{"compound": "monolayer WSi2N4 on ZrN(100)", "method": "r²SCAN+rVV10", "unrelaxed work of separation [J/m²]": 0.587, "spacing [Å]": 3.01, "work function of the contact [eV]": 2.22, "change of vacuum level on adding the sheet [eV]": 0.621}
{"compound": "cubic C(111) with a cubic Co2MnSi(111) overlayer", "method": "r²SCAN+rVV10 with HSE06 band edges", "remark": "this method failed a lab check: a barrier's change between two metals on one substrate", "electron barrier [eV]": 4.01, "hole barrier [eV]": 1.29}
{"compound": "cubic Xe(111) grown on trigonal BaMg2Sb2(0001)", "method": "r²SCAN+rVV10 with HSE06 band edges", "valence offset (film less substrate) [eV]": -4.13, "conduction offset (film less substrate) [eV]": 1.67}
{"compound": "tetragonal HfPd3In2", "space_group": "P4/mmm", "method": "r2SCAN", "volume [Å³/atom]": 17.9}
{"compound": "tetragonal MgF2(100) grown on β-BeO2H2(001)", "method": "r²SCAN+rVV10 with HSE06 band edges", "valence offset (film less substrate) [eV]": -2.26, "conduction offset (film less substrate) [eV]": -0.227}
{"compound": "monoclinic TiTa3C2", "space_group": "P2_1/c", "method": "r2SCAN", "density [g/cm³]": 12.50, "cohesive energy [eV/atom]": 7.99, "states at Fermi level [per eV per atom]": 0.55}
{"compound": "Ti3CN", "space_group": "R3m", "method": "r²SCAN+rVV10", "formation energy [eV/atom]": -1.31}
{"compound": "orthorhombic YGe(010)/cubic KZnF3(110)", "method": "r²SCAN+rVV10", "shortest distance across [Å]": 2.15, "interface dipole [eV]": -1.86}
{"compound": "tetragonal YSi2(001)/orthorhombic Sr2Ta2O7(010)", "method": "r²SCAN+rVV10", "remark": "this method failed a lab check: work of separation", "work of separation [J/m²]": 0.466}
{"compound": "β-PbF2(111)/orthorhombic Ag5SbS4(110)", "method": "r²SCAN+rVV10", "work of separation [J/m²]": 0.422, "shortest distance across [Å]": 2.33, "interface dipole [eV]": -0.697}
{"compound": "Mo(110) deposited on Ca-terminated CaZrO3(010)", "method": "r²SCAN+rVV10", "spacing [Å]": 2.36}
{"compound": "monolayer PtTeSe stacked on monolayer ZrS2", "method": "r²SCAN+rVV10", "binding energy [meV/Å²]": 14.5, "spacing [Å]": 3.31, "interface dipole [eV]": -0.0644}
{"compound": "orthorhombic MoO3(100) grown on hexagonal WS2(0001)", "method": "r²SCAN+rVV10 with HSE06 band edges", "valence offset (film less substrate) [eV]": -2.36, "conduction offset (film less substrate) [eV]": -0.664}
{"compound": "PbHg3CdZn4Sn3O16", "space_group": "P2", "system": "(100) surface", "method": "r2SCAN", "surface energy [J/m2]": 0.73}
{"compound": "InGaAs (In content 37.5%)/InAlP (In content 68.75%) interface on a (001) In0.25Ga0.75As substrate", "method": "HSE06 + SOC", "electron barrier from the first layer into the second [eV]": 0.666, "hole barrier from the first layer into the second [eV]": 0.654, "calculated first layer's gap [eV]": 0.770, "calculated second layer's gap [eV]": 2.09}
{"compound": "cubic LiBr(100) grown on cubic AlAs(110)", "method": "r²SCAN+rVV10 with HSE06 band edges", "valence offset (film less substrate) [eV]": -3.12, "conduction offset (film less substrate) [eV]": 1.03}
{"compound": "Fm-3m CaF2(110) on I-42d CaGeN2(110)", "method": "r²SCAN+rVV10 with HSE06 band edges", "valence offset (film less substrate) [eV]": -4.55, "conduction offset (film less substrate) [eV]": 0.934}
{"compound": "P63mc InN(11-20) on P-4m2 Ga2AsP(100) [zincblende (110)]", "method": "r²SCAN+rVV10 with HSE06 band edges", "valence offset (film less substrate) [eV]": -0.873, "conduction offset (film less substrate) [eV]": -1.95}
{"compound": "amorphous Al0.6Ta0.4O1.9 on GaN", "method": "r²SCAN with hybrid band edges", "remark": "a learned potential made the glass", "hole barrier [eV]": 1.27}
{"compound": "rhombohedral Nd2PtAl3", "space_group": "R-3m", "method": "r2SCAN", "formation energy [eV/atom]": -0.81}
{"compound": "pyrochlore La2Zr2O7(110)/cubic La2Hf2O7(110)", "method": "r²SCAN+rVV10", "work of separation [J/m²]": 2.84, "shortest distance across [Å]": 2.09, "interface dipole [eV]": -0.124}
{"compound": "cubic Li2S(111) with a body-centered tetragonal In(101) overlayer", "method": "r²SCAN+rVV10 with HSE06 band edges", "remark": "this method failed a lab check: a barrier's change between two metals on one substrate", "electron barrier [eV]": 2.05, "hole barrier [eV]": 2.28}
{"compound": "monoclinic InSeS", "space_group": "P2_1/c", "method": "HSE06", "calculated least direct gap [eV]": 2.41, "calculated band gap with spin-orbit coupling [eV]": 2.08}
{"compound": "cubic Ca(100)/rock-salt ErAs(100)", "method": "r²SCAN+rVV10", "work of separation [J/m²]": 1.27, "shortest distance across [Å]": 2.87, "contact potential [eV]": -1.25}
{"compound": "cubic BaSe(100) grown on trigonal GeO2(10-11)", "method": "r²SCAN+rVV10 with HSE06 band edges", "valence offset (film less substrate) [eV]": 2.81, "conduction offset (film less substrate) [eV]": 0.0463}
{"compound": "Pm-3m KMgF3(100) on Fd-3m Ge(110), fit 3", "method": "r²SCAN+rVV10 with HSE06 band edges", "valence offset (film less substrate) [eV]": -4.91, "conduction offset (film less substrate) [eV]": 4.22}
{"compound": "Fm-3m RbCl(100) on P-421m AgYTe2(100)", "method": "r²SCAN+rVV10 with HSE06 band edges", "valence offset (film less substrate) [eV]": -1.24, "conduction offset (film less substrate) [eV]": 3.62}
{"compound": "tetragonal HfO2(100) grown on tetragonal CuAlS2(110)", "method": "r²SCAN+rVV10 with HSE06 band edges", "valence offset (film less substrate) [eV]": -3.18, "conduction offset (film less substrate) [eV]": -0.00975}
{"compound": "monolayer Mo0.75W0.25Se2 stacked on monolayer PbI2", "method": "r²SCAN+rVV10 with HSE06 band edges", "remark": "this method failed a lab check: barrier for holes", "hole barrier from the lower sheet into the upper [eV]": -1.26}
{"compound": "TaPt2Be", "space_group": "P4/mmm", "method": "r2SCAN", "density [g/cm³]": 17.59, "energy above competing phases [meV/atom]": -6, "cohesive energy [eV/atom]": 6.54, "states at Fermi level [per eV per atom]": 0.38}
{"compound": "cubic SrTiO3(100) with a tetragonal FePd(001) overlayer", "method": "r²SCAN+rVV10 with HSE06 band edges", "remark": "this method failed a lab check: a barrier's change between two metals on one substrate", "electron barrier [eV]": 0.735, "hole barrier [eV]": 2.60}
{"compound": "TiO2(100) (P4_2/mnm)/trirutile MgSb2O6(100)", "method": "r²SCAN+rVV10", "work of separation [J/m²]": 2.90, "shortest distance across [Å]": 1.90, "interface dipole [eV]": -0.781}